Bi₂Te₂Se/WSe₂ bilayer
functional: r2SCAN+rVV10 with HSE06 band edges
CBO (Bi₂Te₂Se − WSe₂): -1.539 eV

BiClTe on WSi2N4
functional: r2SCAN+rVV10 with HSE06 band edges
CBO (BiClTe − WSi₂N₄): -1.548 eV

MoO₃/PtO₂ bilayer
functional: r2SCAN+rVV10 with HSE06 band edges
CBO (MoO₃ − PtO₂): -1.762 eV

GeBi₂Te₄/PtSe₂ bilayer
functional: r2SCAN+rVV10 with HSE06 band edges
CBO (GeBi₂Te₄ − PtSe₂): -0.761 eV

WTeSe/BiTeCl bilayer
functional: r2SCAN+rVV10 with HSE06 band edges
remark: unreliable, as it has next to no gap
CBO (WTeSe − BiTeCl): 1.876 eV

Bi₂Te₂Se/MgPSe₃ bilayer
functional: r2SCAN+rVV10 with HSE06 band edges
CBO (Bi₂Te₂Se − MgPSe₃): -1.512 eV

Sb₂Te₃/BiBrTe bilayer
functional: r2SCAN+rVV10 with HSE06 band edges
CBO (Sb₂Te₃ − BiBrTe): 0.160 eV

BiI3 on BiClTe
functional: r2SCAN+rVV10 with HSE06 band edges
CBO (BiI₃ − BiClTe): -0.216 eV

SnSe/PbI₂ bilayer
functional: r2SCAN+rVV10 with HSE06 band edges
CBO (SnSe − PbI₂): 1.150 eV

SbI₃/PbFI bilayer
functional: r2SCAN+rVV10 with HSE06 band edges
CBO (SbI₃ − PbFI): 0.158 eV

Bi₂Te₂Se/MoS₂ bilayer
functional: r2SCAN+rVV10 with HSE06 band edges
CBO (Bi₂Te₂Se − MoS₂): -0.972 eV

HgI2 on In2Se3-tet
functional: r2SCAN+rVV10 with HSE06 band edges
CBO (HgI₂ − In₂Se₃-tet): 0.090 eV

BiTeI/MoS₂ bilayer
functional: r2SCAN+rVV10 with HSE06 band edges
CBO (BiTeI − MoS₂): -1.173 eV

Mo₀.₇₅W₀.₂₅Te₂/PbI₂ bilayer
functional: r2SCAN+rVV10 with HSE06 band edges
CBO (Mo₀.₇₅W₀.₂₅Te₂ − PbI₂): 0.652 eV

WSe₂/BiTeI bilayer
functional: r2SCAN+rVV10 with HSE06 band edges
remark: unreliable, as it has next to no gap
CBO (WSe₂ − BiTeI): 1.784 eV

PtSe2 on BiTeI
functional: r2SCAN+rVV10 with HSE06 band edges
CBO (PtSe₂ − BiTeI): 1.231 eV